crystal & symmetry & theory & E$_{form}$ [eV per atom] \\
\hline
rhombohedral Pd$_4$BiTe$_7$ & R3, #146 & r2SCAN meta-GGA & -0.31 \\